formula, space group, case, functional, result
hexagonal SmAuGe, P63mc, Mössbauer signal from 197Au nuclei, r2SCAN, quadrupole splitting (Au) 3.35 mm/s; field gradient Vzz (Au) 31.6 ×10²¹ V/m²; field gradient's asymmetry (Au) 0.00
tetragonal PdPtAuAl, P4mm, Mössbauer signal from 197Au nuclei, r2SCAN, quadrupole splitting (Au) 0.09 mm/s; field gradient Vzz (Au) 0.87 ×10²¹ V/m²; field gradient's asymmetry (Au) 0.00
triclinic CoIrSe6, P-1, Mössbauer signal from 193Ir nuclei, r2SCAN, quadrupole splitting (Ir) 1.42 mm/s; field gradient Vzz (Ir) 8.50 ×10²¹ V/m²; field gradient's asymmetry (Ir) 0.72
tetragonal CaTiIr2Ge, I-4m2, Mössbauer signal from 193Ir nuclei, r2SCAN, quadrupole splitting (Ir) -4.79 mm/s; field gradient Vzz (Ir) -29.6 ×10²¹ V/m²; field gradient's asymmetry (Ir) 0.55